Simulation summary

DFT (PBEsol) run on N impurity in a Σ3 [1-10](112) symmetric tilt boundary of FCC Rh, solute coverage 1.41 atoms/nm² (remark: the same calculation in r2SCAN missed its lab check) finished: impurity segregation energy at its preferred segregation site, relative to its preferred site in bulk rhodium (negative if bound) = -0.74 eV